Simulation summary

We ran LAK on r2SCAN geometries on a Zn atom (bonded to 6 O; 3.80 Å from the defect) at an O vacancy holding one H (charge +1; as H on metal; the missing O was bonded to 1 In and 3 Zn; nearest metals Zn at 2.0 Å, In at 2.2 Å, Zn at 2.3 Å, In at 3.0 Å and Zn at 3.1 Å) in amorphous In-Zn-O with In:Zn = 1:1 (remark: such values missed their lab check; a learned potential made the glass; includes a lasting rearrangement of the glass) and found that its ⁶⁷Zn C_Q is 9.1 MHz.
We ran HSE06-D3(BJ)//r2SCAN+rVV10 on the reaction O-H* + (O)2ZrCl2* → (O)3ZrCl* + HCl (later ligand exchange; following O-H* + ZrCl4 → O-ZrCl3* + HCl and then O-H* + O-ZrCl3* → (O)2ZrCl2* + HCl; the grafted Zr is bonded to two O and one OH of the surface) on hydroxylated α-Al$_2$O$_3$(0001) surface (15.3 bridging OH nm⁻²) (1.37 nm² cell) (remark: not checked against measurements; other bonds change too) and found that its reaction energy with products at infinite separation is 1.57 eV.
We ran DFT (r2SCAN) on As on Ga's site next to Cu on Ga's site in zinc-blende GaAs [F-43m] (charge 0) (remark: such values missed their lab check; one k-point can split like atoms by about 0.3 eV) and found that its initial-state As 3d core-level binding energy shift relative to the pristine crystal for an atom 1.4 Å from the defect center is 0.39 eV, its initial-state As 3d core-level binding energy shift relative to the pristine crystal for an atom 2.0 Å from the defect center is 2.01 eV, its As 3d binding-energy shift from the defect-free crystal in the initial-state approximation (average of 2 atoms 3.1 Å from the defect center) is -0.50 eV, its As 3d binding-energy shift from the defect-free crystal in the initial-state approximation (average of 2 atoms 3.2 Å from the defect center) is 0.75 eV, its initial-state As 3d core-level binding energy shift relative to the pristine crystal for an atom 4.1 Å from the defect center is -0.40 eV and its initial-state As 3d core-level binding energy shift relative to the pristine crystal for an atom 4.3 Å from the defect center is 0.73 eV.
When the aqueous reaction H2O + Si(OH)3(Si(GeH3)2(SiH3)) → Si(OH)4 + SiH(GeH3)2(SiH3) (undissociated molecules at 1 mol/L in pure water, no explicit solvent) is calculated with LC-ωPBE-D3(BJ)/SMD//B3LYP-D4 (remark: checked against only a few measurements), the ΔG$_{rxn}$ at 25 °C is -98.6 kJ mol⁻¹.
When an O atom (bonded to 1 In and 2 Ga; 3.62 Å from the defect) at an O vacancy (charge +2; the missing O was bonded to 2 Ga; nearest metals Ga at 2.7 Å, Ga at 2.7 Å, Ga at 2.9 Å, Ga at 2.9 Å and Ga at 3.4 Å) in amorphous In-Ga-O with In:Ga = 1:5 is calculated with DFT (r2SCAN) (remark: not checked against measurements; a learned potential made the glass; includes a lasting rearrangement of the glass; without the cell's charged background, about 0.2 eV higher per unit of positive charge; with the core hole its sign may differ), the O 1s XPS binding energy shift (initial-state approximation) referenced to the mean of all O sites in the defect-free film is -0.03 eV and the ΔE$_B$(O 1s, initial state) with respect to the same site in the defect-free cell is -0.24 eV.
When C2H6 adsorbed on Al/Cu-terminated θ-CuAl2(101) is calculated with RPBE//rev-vdW-DF2 (remark: the same calculation in rev-vdW-DF2 missed its lab check), the chemisorption or physisorption energy (negative if bound) is 0.10 eV and the ΔE$_f$ [CH$_4$(g)/H$_2$(g) reference] is 0.93 eV.
We ran DFT (r2SCAN) on aluminum on the silicon site near the interface of Si$_3$N$_4$ on polar-face Al$_{0.25}$Ga$_{0.75}$N (0.8 Å into the amorphous Si3N4 from interface 2, the N face, (000-1), of Al0.25Ga0.75N against Si3N4, at a site bonded to 4 N, Fermi level at the VBM of Al0.25Ga0.75N, against fcc Al and Si) (remark: one site in one model; not checked against measurements) and found that its E^f (q = -1) is 1.85 eV.
We ran PBE0-D4//rev-vdW-DF2 on solid Os(C9H12)(acac)2 (C9H12 has SMILES C1=CC2CC=CC(C1)C2) (molecular crystal, space group P-1, 2 formula units per primitive cell, hypothetical packing copied from the Ru analogue) (remark: the same calculation in rev-vdW-DF2 missed its lab check on differences between like compounds) and found that its electronic sublimation energy (no vibrational corrections) is 121.8 kJ mol⁻¹, its heat of sublimation at 298 K is 116.6 kJ mol⁻¹ and its D4 dispersion contribution to the static sublimation energy is 136.6 kJ mol⁻¹.
We ran r2SCAN+rVV10 on rev-vdW-DF2 geometries on an ordered monolayer of the thiol C11H24OS (R-SH → RS* + ½ H2, R = 11-hydroxyundecyl) on bare Pt(111) surface (remark: this kind of calculation missed its lab check) and found that its most favourable monolayer density in terms of energy per molecule (of 3.75, 4.28 and 5) is 3.75 molecules/nm².
We ran hybrid DFT (HSE06) on a Pd-for-Si substitution ($\mathrm{Pd_{Si}}$) in 4H-silicon carbide (4H polytype, charge +1, spin 1/2, on the hexagonal site of Si, about C3v symmetry, nucleus: Si with 4 C at 1.87 to 1.88 Å, 5.01 Å from the atom with the most spin, mean of 3 alike) (remark: the isotropic part lacks core polarization) and found that its isotropic HFCC of ²⁹Si is -11.8 MHz and its A$_{dip}$(²⁹Si) (A∥ = A$_{iso}$ + 2A_dip) is -1.36 MHz.
We ran r2SCAN-D4//ωB97X-D3(BJ) on the bimolecular gas-phase exchange AlH(CH$_3$)$_2$ + SnCl$_4$ → AlH(CH$_3$)Cl + Sn(CH$_3$)Cl$_3$ (remark: not checked against measurements) and found that its ΔH$_{rxn}$ at 298 K is -101.1 kJ mol⁻¹.
We ran RPBE on a Ge dangling bond backed by two O and one Ge near the GeO$_2$/Ge(001) interface (model 2) (1.1 Å into the amorphous GeO2 from interface 1, total charge 0, reaction: Ge• + HCl → Ge-Cl + H) (remark: one path at one site in one model; the released atom ends up bonded, not free; may include a change elsewhere in the stack; the start is hardly a minimum; not checked against measurements) and found that its forward energy barrier is 0.00 eV.
We ran ωB97M-V//r2SCAN+rVV10 on the reaction GeH4(g) → GeH3* + H* (dissociative adsorption; GeH3 goes to the N atom and H to the Al atom) at two bonded surface atoms (bare Al and bare N) on clean AlN(10-10) (1.23 nm² cell) (remark: not checked against measurements) and found that its E$_{ads}$ before reaction (negative = bound) is -0.57 eV, its overall reaction energy, from the separated reactants to the product is -2.07 eV and its energy of the product at the best site found, relative to the separated reactants is -2.29 eV.
When the reaction CoCp(CO)2(g) + 2 SiH4(g) → CoSi2(s) + CH3CCH(g) + C2H2(g) + 2 CO(g) + 7/2 H2(g) is calculated with ωB97M-V with measured sublimation enthalpies and rev-vdW-DF2's formation energy of the solid (remark: this method missed its lab check), the enthalpy of reaction at 298 K is 1.19 eV.
When an excess Hf atom in non-crystalline Ir$_{45}$Ta$_{55}$ (relaxed from the largest voids, mean over sites) is calculated with DFT (r2SCAN) (remark: a learned potential made the glass), the Bader partial charge of hafnium at the transition state of the lowest-activation-energy hop is 1.50 e, the volume of the Bader basin of Hf at the easiest hop's saddle is 13.3 Å³, the on-site magnetic moment of hafnium at the saddle point of the lowest-activation-energy hop is 0 μ_B and the shortest interatomic distance to Hf at the saddle point of the minimum-barrier jump is 2.58 Å.
We ran hybrid DFT (HSE06) on a complex of a Ga-for-Zr substitution and a Ge-for-Zr substitution ($\mathrm{Ga_{Zr}}$–$\mathrm{Ge_{Zr}}$) in baddeleyite (zirconium oxide) (charge 0, spin 1/2, about C1 symmetry, nucleus: Zr with 7 O at 2.07 to 2.24 Å, 3.89 Å from the atom with the most spin) (remark: a lower, rearranged state exists) and found that its ⁹¹Zr quadrupole coupling constant C$_Q$ is -31.1 MHz, its electric field gradient asymmetry parameter is 0.60, its Voronoi atomic spin population ρ is 0.000 electrons and its atomic d spin population ρ$_d$ (PAW sphere) is -0.001 electrons.
We ran r2SCAN with half a core hole on an O atom (neighbours Ga at 1.82 Å (which has 4 O), Ga at 1.83 Å (4 O), Zn at 1.96 Å (4 O)) in amorphous Ga-Zn-O with Ga:Zn = 1:1 (defect-free, quenched sample 3, 1 eV broadening, energy scale calibrated to ZnO's measured peak) (remark: such values missed their lab check; a learned potential made the glass) and found that its oxygen K-edge XAS onset (0.25 Mb cross-section threshold) is 532.99 eV, its center of mass of the O K-edge XAS spectrum between 528 and 548 eV is 539.20 eV, its 1st peak energy in O K-XANES (of 2 peaks) is 536.5 eV and its O K-edge XAS peak position (peak 2 of 2) is 538.4 eV.
We ran r2SCAN+rVV10//rev-vdW-DF2 on the reaction Hf(MeCp)* → Hf* + (MeCp)* on Si-terminated HfSi(210) (axes b < c < a) (remark: this method puts whole depositions too far uphill) and found that its Δ$_r$E for separately adsorbed species is 1.81 eV.
We ran RPBE//rev-vdW-DF2 on ScCp3 adsorbed on Al/Sc-terminated Al3Sc(111) precovered with 3.4 C2H5 per nm² (2.03 nm² cell) (remark: the same calculation in rev-vdW-DF2 missed its lab check on clean surfaces; the layer rearranges into a higher form than its reference, and a lower one may exist) and found that its chemisorption or physisorption energy (negative if bound) is 0.80 eV and its ΔΔE_ads vs. clean surface (positive = weaker binding) is 1.02 eV.
When Fe_4 on clean rutile TiO$_2$(110) (unreacted with the surface) is calculated with rev-vdW-DF2 (remark: the same calculation in r2SCAN+rVV10 missed its lab check; depends on the slab's thickness), the energy of the heaped or upright form relative to the flat-lying form is 0.25 eV.
We ran DFT (r2SCAN) on an In atom (neighbours O at 2.09, 2.12, 2.19, 2.21, 2.26 and 2.52 Å; nearest metal Zn at 3.13 Å; 6.17 Å from the defect) at an O vacancy holding one H (charge 0; as H on metal; the missing O was bonded to 2 In and 2 Zn; nearest metals Zn at 1.8 Å, Zn at 2.1 Å, In at 2.5 Å, In at 2.8 Å and In at 3.1 Å) in amorphous In-Zn-O with In:Zn = 2:1 (remark: not checked against measurements; a learned potential made the glass; it may ionize in a larger cell; this method's Ga and In couplings were 30 to 70% too small in two measured radicals; the isotropic part lacks core polarization; this form is never the stable one in HSE06) and found that its isotropic hyperfine constant A$_{iso}$ of ¹¹⁵In is 81.0 MHz, its smallest-magnitude eigenvalue of the In-115 hyperfine matrix is 79.6 MHz, its ¹¹⁵In A-tensor principal value (middle by absolute value) is 79.8 MHz and its ¹¹⁵In A-tensor principal value (largest by absolute value) is 83.5 MHz.
We ran r2SCAN+rVV10 on the band of the antisymmetric Hf-Cl stretch of Cl bonded to Hf (one mode per cell) at the reacting site after the step Zr-O-H* + HfCl4 → Zr-O-HfCl3* + HCl (earlier: ZrCl4 binds at O-H and loses Cl as HCl, then H2O replaces the grafted group's Cl with OH, releasing HCl (three times)) on α-cristobalite SiO$_2$(101) with a single-silanol density of 4.9 nm⁻² (1.6 nm² cell) (remark: not checked against measurements; the product may have lower forms; less sure, as it couples to atoms that were held) and found that its IR band intensity per simulation cell (electric field along the surface normal) is 0.3 km/mol.
We ran LAK with a full core hole on r2SCAN geometries on an O atom (neighbours Zn at 1.92 Å (which has 4 O), Zn at 2.01 Å (3 O), Zn at 2.07 Å (4 O), Zn at 2.13 Å (4 O); 2.49 Å from the defect) at an O vacancy (charge 0; the missing O was bonded to 1 In and 3 Zn; nearest metals In at 1.6 Å, Zn at 1.8 Å, Zn at 2.3 Å, Zn at 2.4 Å and Ga at 3.6 Å) in a-In–Ga–Zn–O with cation ratio In:Ga:Zn = 1:1:2 (1 eV broadening, energy scale calibrated to ZnO's measured peak) (remark: such values missed their lab check; a learned potential made the glass) and found that its oxygen K-edge XAS onset (0.25 Mb cross-section threshold) is 531.81 eV, its center of mass of the O K-edge XAS spectrum between 528 and 548 eV is 538.34 eV, its 1st peak energy in O K-XANES (of 2 peaks) is 533.6 eV and its O K-edge XAS peak position (peak 2 of 2) is 540.7 eV.
We ran HSE06 on r2SCAN geometries on a Zn atom (bonded to 4 O; 3.45 Å from the defect) at an O vacancy holding two H (charge 0; as two H on metals; the missing O was bonded to 1 In, 1 Ga and 1 Zn; nearest metals Ga at 1.7 Å, Zn at 2.0 Å, In at 2.6 Å, Zn at 3.0 Å and In at 3.6 Å) in low-density amorphous InGaZnO$_4$ (5.24 g/cm³) (remark: such values missed their lab check; a learned potential made the glass; includes a lasting rearrangement of the glass) and found that its ⁶⁷Zn C_Q is 29.5 MHz.